Calculated properties

r²SCAN run on PbSiGe2 (space group P1, no. 1), neutral hydrogen interstitial, supercell of 32 atoms finished: largest host-atom relaxation distance = 0.533 Å